{"compound": "Ag2PdSnF8", "space_group": "#2", "system": "(110) face, 11.2 Å film", "method": "hybrid DFT (HSE06)", "calculated VBM–CBM gap [eV]": 2.90}
{"compound": "Ca3Cu8Ga3", "space_group": "#2", "system": "neutral Cu on the Ga site (4-fold site), 28-atom cell", "method": "HSE12", "DOS within ~0.4 eV of EF [states/eV per atom]": 0.301}